Relaxed structures from a DFT study of Hf on Al's site next to a vacancy of Al in Al2O3 (R-3c)

They can include metastable forms, forms that only their symmetry keeps from distorting, and reference structures, such as a clean host or a free molecule. Many lattices were held, and may come from another functional. Learned potentials proposed many of the starting structures, and made any amorphous part.

A supercell with the defect (74 Al, 1 Hf and 114 O atoms, net moment 2 μB), relaxed in HSE06:
189
Lattice="4.7596 10.9917 -4.3321 7.1393 -9.6178 -4.3321 -11.8989 -1.374 -4.3321" pbc="T T T"
Al 0.006 -0.011 -11.096
Al 0.015 -2.765 -10.613
Al -2.375 1.371 -10.588
Al 2.385 1.37 -10.6
O -3.108 -5.38 -9.751
O -0.916 -4.133 -9.77
O -3.104 -2.859 -9.77
O 1.654 -2.86 -9.753
O -0.699 -1.275 -9.823
O -3.328 0 -9.765
O 1.466 0.001 -9.754
O -0.711 1.283 -9.779
O 1.664 2.862 -9.756
O -0.925 4.13 -9.775
O -3.113 5.392 -9.753
O 4.029 -1.256 -9.746
O 6.208 0.008 -9.736
O 4.02 1.266 -9.742
O -3.098 2.846 -9.706
Al -2.332 -1.38 -8.991
Al 0.032 2.746 -8.957
Al -4.757 -5.491 -8.909
Al 0.007 -5.49 -8.91
Al 2.381 -1.378 -8.904
Al 7.136 -1.375 -8.913
Al 4.75 2.749 -8.902
Al -4.78 2.776 -8.942
Al -2.383 6.888 -8.902
Al -4.812 -0.064 -8.504
Al 0.025 0.011 -8.458
Al -2.421 4.184 -8.46
Al -4.757 -8.24 -8.424
Al -2.373 -4.127 -8.433
Al 2.39 -4.12 -8.42
Al 4.753 0 -8.42
Al 9.521 -0.004 -8.428
Al 2.378 4.121 -8.433
Al -4.758 8.244 -8.424
O -1.616 -0.136 -7.784
O -3.834 -9.619 -7.585
O -6.412 -8.353 -7.578
O -1.66 -8.35 -7.581
O -4.029 -6.754 -7.58
O 0.721 -6.748 -7.569
O -6.213 -5.488 -7.587
O -1.457 -5.496 -7.583
O -4.028 -4.231 -7.583
O 0.739 -4.246 -7.588
O 5.499 -4.221 -7.576
O -1.606 -2.673 -7.632
O -6.418 -2.639 -7.582
O 3.115 -2.629 -7.583
O 7.872 -2.638 -7.588
O -3.895 -1.39 -7.636
O 0.931 -1.378 -7.589
O 5.681 -1.376 -7.587
O 10.445 -1.386 -7.599
O -6.421 -0.117 -7.589
O 3.107 -0.107 -7.577
O 7.865 -0.113 -7.586
O -4.259 1.487 -7.6
O 0.721 1.484 -7.583
O 5.475 1.489 -7.586
O 10.245 1.486 -7.581
O -6.191 2.719 -7.584
O 3.287 2.753 -7.577
O 8.062 2.758 -7.576
O -1.337 2.928 -7.606
O -4.025 4.004 -7.584
O 0.685 4.001 -7.592
O 5.477 4.015 -7.575
O -6.403 5.595 -7.591
O -1.657 5.618 -7.585
O 3.097 5.603 -7.583
O -3.839 6.868 -7.585
O 0.915 6.859 -7.573
O -6.401 8.123 -7.602
O -1.66 8.135 -7.574
O -4.03 9.73 -7.579
O 3.297 -5.451 -7.525
Al -7.124 -6.864 -6.759
Al 0.031 -2.779 -6.761
Al 7.132 1.381 -6.775
Al -2.379 -6.863 -6.746
Al 2.383 -6.854 -6.726
Al -4.779 -2.761 -6.734
Al 9.525 -2.751 -6.749
Al 4.761 -2.748 -6.739
Al -7.13 1.373 -6.72
Al 2.367 1.374 -6.731
Al -4.754 5.488 -6.732
Al -0.012 5.479 -6.723
Al 4.749 5.497 -6.744
Al -2.387 9.62 -6.725
Al -4.758 -5.488 -6.264
Al 0 -5.5 -6.256
Al -7.142 -1.37 -6.256
Al 2.381 -1.376 -6.257
Al 7.138 -1.379 -6.273
Al -9.521 2.747 -6.258
Al 4.747 2.749 -6.263
Al -2.383 6.877 -6.254
Al 2.368 6.873 -6.259
Al 7.137 6.878 -6.27
Al 2.387 -9.595 -6.221
Al 4.764 -5.502 -6.249
Hf -2.347 -1.082 -6.229
Al -0.066 2.633 -6.181
Al -4.663 2.75 -6.167
O 4.032 -9.731 -5.392
O 1.638 -8.126 -5.382
O 6.412 -8.131 -5.4
O -0.928 -6.868 -5.412
O 3.835 -6.858 -5.388
O -3.112 -5.611 -5.413
O 1.644 -5.608 -5.399
O 6.416 -5.604 -5.404
O -5.503 -4.013 -5.417
O -0.725 -4.009 -5.417
O 4.049 -4.009 -5.402
O -3.335 -2.773 -5.403
O 1.489 -2.774 -5.424
O -8.064 -2.744 -5.413
O 6.223 -2.742 -5.417
O -10.246 -1.49 -5.403
O -5.508 -1.482 -5.398
O -0.586 -1.498 -5.372
O 4.031 -1.491 -5.416
O -7.874 0.115 -5.414
O 1.68 0.109 -5.396
O 6.38 0.104 -5.444
O -10.44 1.379 -5.407
O -5.717 1.401 -5.39
O 3.838 1.38 -5.412
O -7.878 2.647 -5.414
O 1.641 2.626 -5.407
O 6.4 2.639 -5.444
O -5.484 4.241 -5.414
O -0.72 4.221 -5.405
O 4.029 4.234 -5.412
O -3.301 5.521 -5.407
O 1.459 5.489 -5.418
O 6.211 5.504 -5.422
O -0.731 6.754 -5.417
O 4.028 6.757 -5.427
O 6.415 8.349 -5.418
O 1.65 8.354 -5.415
O 3.835 9.613 -5.409
O -3.31 0.231 -5.252
O -0.88 1.297 -5.324
O -3.133 2.751 -5.299
Al 4.758 -8.238 -4.573
Al -2.381 -4.125 -4.571
Al 2.397 -4.13 -4.58
Al -9.523 -0.001 -4.577
Al 4.735 -0.011 -4.576
Al 2.373 4.115 -4.574
Al 4.762 8.242 -4.584
Al -4.865 0.027 -4.478
Al 0.059 0.024 -4.493
Al -2.373 4.157 -4.546
Al -2.4 1.443 -4.203
Al 2.372 -6.869 -4.087
Al 0.03 -2.758 -4.08
Al -4.767 -2.749 -4.075
Al 4.76 -2.748 -4.096
Al -7.165 1.402 -4.083
Al 2.397 1.383 -4.081
Al 0.006 5.491 -4.088
Al 4.753 5.498 -4.102
O -1.652 -2.855 -3.261
O 3.115 5.38 -3.256
O 3.111 -5.388 -3.235
O 0.927 -4.13 -3.247
O 3.112 -2.862 -3.246
O -4.064 -1.273 -3.205
O 0.746 -1.271 -3.221
O -6.258 0.017 -3.225
O -1.461 -0.009 -3.24
O 3.306 -0.002 -3.244
O -4.061 1.281 -3.174
O 0.767 1.258 -3.2
O -1.643 2.875 -3.221
O 3.12 2.864 -3.245
O 0.929 4.12 -3.244
Al -2.388 -1.359 -2.406
Al 2.387 -1.374 -2.396
Al -0.004 2.745 -2.401
Al -0.009 -0.002 -1.902
